Calculated properties

orthorhombic CoNi2Ru (space group Pmm2, No. 25), P4mm ordering by PBEsol => electronic density of states near the Fermi level (within about 0.4 eV) 1.459 states/eV per atom, spin polarisation in the vicinity of the Fermi level -21.41 %, max. atomic spin moment ms 1.156 Bohr magnetons, ΔE relative to the Pmm2 configuration 1.389 meV per atom
monoclinic Hg3P8Zn (space group C2/m, No. 12), (100) in-plane biaxial strain of +1.5% by LAK (remark: doubtful: a label or description may not fit the structure that was computed) => electronic density of states near the Fermi level (within about 0.4 eV) 0.127 states/eV per atom
U3Si (space group I4/mcm) by r²SCAN => electronic density of states near the Fermi level (within about 0.4 eV) 1.900 states/eV per atom
monoclinic Co2Nb3Rh (space group Cm, No. 8), under an applied pressure of 12 GPa by vdW-DF-C09 => electronic density of states near the Fermi level (within about 0.4 eV) 1.027 states/eV per atom
orthorhombic B4CoNi7 (space group Cmm2, No. 35) by LDA => electronic density of states near the Fermi level (within about 0.4 eV) 0.745 states/eV per atom, max. atomic spin moment ms 0.011 Bohr magnetons
rhombohedral BC3Ga4V8 (space group R3m, No. 160), (0001) in-plane biaxial strain of -1.6% by v2-sregTM => electronic density of states near the Fermi level (within about 0.4 eV) 0.488 states/eV per atom
triclinic C3Cu2S3 (space group P-1, No. 2), under an applied pressure of 3 GPa by PBEsol => electronic density of states near the Fermi level (within about 0.4 eV) 0.205 states/eV per atom
tetragonal Au2Pd9W (space group I4/mmm, No. 139) by PBEsol (remark: doubtful) => electronic density of states near the Fermi level (within about 0.4 eV) 0.912 states/eV per atom